DFT results

Formula; Symmetry; System; Functional; Remark; ⁹¹Zr anisotropic hyperfine coupling constant b (A∥ = a + 2b) [MHz]
monoclinic ZrO2; P21/c; Y-for-Zr substitution (YZr), charge 0, spin 1/2, about C1 symmetry, nucleus: Zr with 7 O at 2.06 to 2.19 Å, 2.19 Å from the atom with the most spin; HSE06; "a lower, rearranged state exists; the isotropic part lacks core polarization"; 0.56
ZrHfO4; Pc; Al–H defect pair (Al_Hf–H_i), polar orthorhombic phase, Hf and Zr in alternate (001) planes, charge +1, spin 1/2, about C1 symmetry, nucleus: Zr with 7 O at 2.04 to 2.29 Å, 2.28 Å from the atom with the most spin; r²SCAN on HSE06 geometries; "a lower, rearranged state exists; the isotropic part lacks core polarization; in a test radical the isotropic part was over 25% off the all-electron value"; -0.18
AlN; -; Ca–Zr defect pair (CaAl–ZrAl), charge -1, spin 1/2, about Cs symmetry, nucleus: Zr with 5 N at 2.07 to 2.73 Å, part of the defect and with the most spin; PBEsol on HSE06 geometries; "hardly checked against measurements for such a metal; the orbital term is left out, and may be large; the isotropic part lacks core polarization"; -11.6
alpha-Al2O3; R-3c; Ga on Al's site next to Zr on Al's site, charge 0, spin 1/2, about C1 symmetry, nucleus: Zr with 6 O at 2.00 to 2.19 Å, part of the defect and with the most spin; PBEsol on HSE06 geometries; "hardly checked against measurements for such a metal; this charge is never the stable one; the orbital term is left out, and may be large; the isotropic part lacks core polarization"; 27.7
zircon (ZrSiO4); -; N–vacancy defect pair (NO–VO), charge +2, spin 1/2, about Cs symmetry, nucleus: Zr with 6 O at 2.05 to 2.33 Å and 1 N at 2.23 Å, 2.23 Å from the atom with the most spin; DD-PBE0 on HSE06 geometries; the isotropic part lacks core polarization; 1.12
monoclinic HfO2; -; Si–Zr defect pair (SiHf–ZrHf), charge +1, spin 1/2, about C1 symmetry, nucleus: Zr with 7 O at 2.01 to 2.52 Å, part of the defect, 4.1 Å from the atom with the most spin; HSE06; the isotropic part lacks core polarization; -0.63